Simulation summary

According to r²SCAN, a Si vacancy with added H near the interface of SiO2 on Si0.75Ge0.25(001) strained to Si (0.9 Å from interface 1 on the Si₀.₇₅Ge₀.₂₅ side) (remark: one site in one model; the passivant doesn't stay bonded at the defect; the defect moves or rebonds away from this site; this method missed its lab check) has a Si-H bond distance, charge state 0 of 1.485 Å, a Si-H stretch harmonic vibrational frequency in the 0 charge state of 2186 cm-1, a fundamental Si-H stretch frequency (anharmonic), charge state 0 of 2105 cm-1, a harmonic vibrational frequency of the Si-D stretch, charge 0 of 1572 cm-1 and an anharmonic Si-deuterium stretching vibrational frequency in the 0 charge state of 1531 cm-1.

According to r²SCAN, a Si vacancy with added 2 H near the interface of HfO2/SiO2 on Si(001) (3.0 Å beneath the top (001) surface of Si in contact with SiO₂, interface 1) (remark: one site in one model; this method missed its lab check) has a Si-H bond distance, charge state 0 of 1.479 Å, a Si-H stretch harmonic vibrational frequency in the 0 charge state of 2220 cm-1, a fundamental Si-H stretch frequency (anharmonic), charge state 0 of 2137 cm-1, a harmonic vibrational frequency of the Si-D stretch, charge 0 of 1597 cm-1 and an anharmonic Si-deuterium stretching vibrational frequency in the 0 charge state of 1555 cm-1.